r2SCAN+rVV10 run on Hf2Ti2Se3S5 (space group P1) finished: E_form = -1.6 eV/atom
HSEsol run on MgPd3Au2 (space group P-3m1), on the lattice of MgPd3Cu2 finished: computed electronic band gap = 0.0 eV
PET-MAD-S 1.6 (machine-learned potential) run on tetragonal Zr3NbV4Ge4 (space group I4mm, no. 107) finished: bulk modulus K = 144 GPa
DFT (PBEsol) run on tetragonal VNi8 (space group I4/mmm, no. 139) finished: V/N = 11 A^3/atom